{"compound": "MgCd2Zn3S6", "space_group": "Pmm2", "method": "DFT-PBEsol", "bulk modulus [GPa]": 69}
{"compound": "Pt5Ga", "space_group": "Cmmm", "method": "DFT-HSE06", "E_form [eV/atom]": -0.39}